compound; symmetry; system; functional; remark; result
BaCaSn2O6; P4/mmm; -; DFT-LDA; doubtful; hole mass (harmonic mean over directions) 1.033 m_e
GaSe; -; isolated sheet; PW91; doubtful; hole mass (harmonic mean over directions) 3.688 m_e
ordered Ta1.5Nb0.5O5; Cm, no. 8; (100) plane strained biaxially by +0.75%; RPBE; doubtful; hole mass (harmonic mean over directions) 2.090 m_e
SnGe3Si2N8; Imm2, no. 44; (001) plane strained biaxially by -1%; DFT (PBEsol); -; "hole mass (harmonic mean over directions) 0.896 m_e; energy relative to the unstrained cell 2.651 meV/atom; mean in-plane stress, positive in tension -3.903 GPa"
AlInO3; R3, no. 146; (0001) plane strained biaxially by +2.25%; GLLB-SC; doubtful; hole mass (harmonic mean over directions) 3.690 m_e
AlGaIn2N4; Pm, no. 6; under uniaxial strain of -1% in the [010] direction; GLLB-SC; -; hole mass (harmonic mean over directions) 0.446 m_e
ordered Hf0.5Ti0.5O2; Pnc2, no. 30; (001) plane strained biaxially by -2.4%; DFT (PBEsol); doubtful; hole mass (harmonic mean over directions) 1.259 m_e
SnSi5C6; P3m1; at 3 GPa; DFT (PBE); -; hole mass (harmonic mean over directions) 0.570 m_e
ZrCl4; P2/c, no. 13; -; DFT-LDA; doubtful; hole mass (harmonic mean over directions) 1.751 m_e
AlBiO3; R3m, no. 160; (0001) plane strained biaxially by -1.5%; PBE+D3(BJ); -; "hole mass (harmonic mean over directions) 1.414 m_e; energy relative to the unstrained cell 6.504 meV/atom; mean in-plane stress, positive in tension -5.944 GPa"
PbBi2HfO6; R32; at 6 GPa; mBJ; -; hole mass (harmonic mean over directions) 0.705 m_e
ordered GaP0.2As0.8; R3m, no. 160; (0001) plane strained biaxially by +1.5%; PBE+D3(BJ); -; hole mass (harmonic mean over directions) 0.091 m_e
GaSc2Y3N6; Cm, no. 8; -; DFT (PBEsol); -; hole mass (harmonic mean over directions) 0.406 m_e
TiHfPb2O6; P4mm, no. 99; (100) plane strained biaxially by +1.5%; AM05; -; hole mass (harmonic mean over directions) 0.570 m_e
Ga2HgS4; Ama2, no. 40; -; DFT (PBE); -; hole mass (harmonic mean over directions) 0.466 m_e
Pb6Se5Te; P-6m2, no. 187; -; DFT-LDA; -; hole mass (harmonic mean over directions) 0.268 m_e
AlGaCu2O4; P-3m1, no. 164; -; DFT (PBEsol); doubtful; hole mass (harmonic mean over directions) 3.951 m_e
Ga4NP3; P-4m2; +4.5% shear strain between [100] and [001]; DFT (PBE); -; "hole mass (harmonic mean over directions) 0.180 m_e; energy relative to the unstrained cell 8.059 meV/atom; shear stress 3.134 GPa"
ordered In0.8Al0.2P; R3m, no. 160; -; optB88-vdW; -; hole mass (harmonic mean over directions) 0.147 m_e
ordered Hf0.5Ti0.5S2; P-4m2, no. 115; -; DFT (PBE); doubtful: the gap is so narrow that the bands may be inverted; hole mass (harmonic mean over directions) 0.281 m_e
PtSnS2Se2; -; isolated sheet, in-plane strain: +2.4%, biaxial; DFT (PBE); -; "hole mass (harmonic mean over directions) 0.479 m_e; energy relative to the unstrained cell 11.70 meV/atom; mean in-plane stress, positive in tension 1.954 N/m"
GaIn5P6; P3m1, no. 156; under uniaxial strain of -1.5% in the [0001] direction; SCAN; -; hole mass (harmonic mean over directions) 0.187 m_e
Zn3CdSSe3; R3m, no. 160; under uniaxial strain of -2% in the [1-100] direction; DFT (r2SCAN); -; "hole mass (harmonic mean over directions) 0.328 m_e; energy relative to the unstrained cell 2.097 meV/atom; uniaxial stress, positive in tension -1.394 GPa"
SiWO5; Pm, no. 6; -; DFT (PBEsol); doubtful; hole mass (harmonic mean over directions) 3.479 m_e